DFT results

rock salt CaS, sulfur vacancy diffusion, +2 charge state
functional: r2SCAN
remark: not checked against measurements
hopping barrier ΔEm for the shortest site-to-site jump (4.03 Å): 1.94 eV

Ti [Fmmm], (111) surface, ending in Ti over Ti
functional: r2SCAN
outward relaxation of surface Ti atoms relative to the slab center: -0.12 angstrom

HP2-SiS2 [P21/c], As on Si's site, site 4e at 0.2 0.13 0.66, in the growth that favours it most
functional: r2SCAN with HSE06 band edges
defect formation energy of the +1 charge state for EF at the valence band edge: -0.60 eV
defect formation energy of the 0 charge state for EF at the valence band edge: 1.08 eV
defect formation energy of the -1 charge state for EF at the valence band edge: 3.22 eV

α-SnO, F_{O}–Va_{Sn} pair
functional: HSE06
pair binding energy ((F_{O}-Va_{Sn})^1- from F_{O}^1+ + Va_{Sn}^2-, positive = bound): 0.85 eV

Y2MgSi2 (100) [P4/mbm, no. 127], terminated by half a plane of Mg over Si
functional: r2SCAN
outward relaxation of surface Mg atoms relative to the slab center: -0.09 angstrom

hcp Os (10-10), terminated by Os over Os
functional: r2SCAN
E_surf: 3.70 J/m2

orthorhombic Ca2Ge, Y_{Ca}, site 4c at 0.15 0.25 0.58, in the growth that favours it most
functional: r2SCAN with HSE06 band edges
defect formation energy of the +1 charge state for EF at the valence band edge: -0.35 eV
defect formation energy of the 0 charge state for EF at the valence band edge: 0.38 eV

double perovskite Ba2YBiO6 (111) [Fm-3m, no. 225], terminated by half a plane of Bi over BaO3
functional: r2SCAN
electron work function: 4.67 eV

SrAl2Ge2 (10-10) [P-3m1, no. 164], terminated by half a plane of Sr over AlGe
functional: r2SCAN
direction-averaged surface stress (tensile positive): 0.2 N/m

MgxZn1−xSiAs2 (x = 0.233) [I-42d, no. 122], statistically disordered mixed crystal
functional: r2SCAN
mean nearest-neighbor Mg–As bond distance: 2.57 angstrom
mean nearest-neighbor Zn–As bond distance: 2.46 angstrom

Y4Si2O7S3 [I4_1/amd, no. 141], P_{Si}
functional: HSE06
charge-state transition level (1+/1-) referenced to the VBM: 2.92 eV
charge-state transition level (1+/1-) under the CBM: 0.61 eV

InSe [Pnnm], (100) surface, ending in Se over In and Se
functional: r2SCAN+rVV10
outward relaxation of surface Se atoms relative to the slab center: 0.35 angstrom